Simulation summary

According to hybrid DFT (HSE06), V_In near the interface of Al$_{2}$O$_{3}$ with cation-terminated In$_{0.5}$Ga$_{0.5}$As(001) (9.3 Å into the In0.5Ga0.5As from interface 2, the lower cation-terminated (001) face of In0.5Ga0.5As against Al2O3, at a site bonded to 4 As) (remark: one site in one model; a metastable level; the defect moves or rebonds away from this site; not converged with the cell's size; this method missed its lab check) has an E$_{t}$ − E$_{v}$ (0/-1), In$_{0.5}$Ga$_{0.5}$As of 0.25 eV, an energy from the 0/-1 defect transition level up to the In$_{0.5}$Ga$_{0.5}$As CBM of 0.27 eV, a Fermi level above the amorphous Al$_{2}$O$_{3}$ VBM at which charge states 0 and -1 have equal formation energy of 2.12 eV and an E$_{C}$ − E$_{t}$ (0/-1, a-Al$_{2}$O$_{3}$) of 3.32 eV.